Boltzmann equation in PET-OMat, on a structure that the potential relaxed and DFT didn't gives CrTiSbO6 [P42nm] (temperature: 300, grain: 50) (remark: without scattering by spins) a lattice thermal conductivity along b at 300 K by the Boltzmann equation in a learned potential of 14.46 W/(m K), a lattice thermal conductivity along c at 300 K by the Boltzmann equation in a learned potential of 16.16 W/(m K) and a mean lattice thermal conductivity in grains of 50 nm at 300 K by the Boltzmann equation in a learned potential of 7.14 W/(m K).
r2SCAN gives Sc2TeSe2 [Immm] a magnetic moment of 0.0 μB/atom.
Boltzmann equation in r2SCAN gives Zr3Sc4O12 [R3] (temperature: 300) a mean lattice thermal conductivity in r2SCAN at 300 K of 3.72 W/(m K), a lattice thermal conductivity in its worst direction at 300 K by the Boltzmann equation in r2SCAN of 3.46 W/(m K), a ratio of the best direction's lattice thermal conductivity to the worst's at 300 K by the Boltzmann equation in r2SCAN of 1.22, a mean width of the phonons, as a share of their frequency, at 300 K by the Boltzmann equation in r2SCAN of 3.20 % and a share of the lattice thermal conductivity that is tunnelling between modes at 300 K by the Boltzmann equation in r2SCAN of 21.23 %.
a fit to the RPA's screening (on r2SCAN's bands) predicts that Ba2S3 [C2/c] has an inverse range of the screening of 1.23 Å⁻¹.